First-principles data

## MgAl2O4 spinel (Fd-3m), Er on Mg's site
r2SCAN meta-GGA results
unpaired electrons outside 4f shells (charge +1): 0.0
unpaired electrons outside 4f shells (charge 0): 1

## Si(100)-p(2×2) (clean, buckled dimers), band of the antisymmetric N-C stretch of CH3 bonded to N (mixed with the rock of CH3 bonded to N; the 2nd highest in wavenumber of 3 such; one mode per cell) at the reacting site after the step HfCp(NMe2)3 → Hf(C5H5)(NMe2)2* + NMe2*, 1.2 nm² cell
r2SCAN+rVV10 results
remark: the product may have lower forms
mean length of the stretching bonds: 1.453 Å
Cartesian force constant between the bond's two atoms (along the bond): 19.5 eV/Å²
share of the named motion in the band: 69 %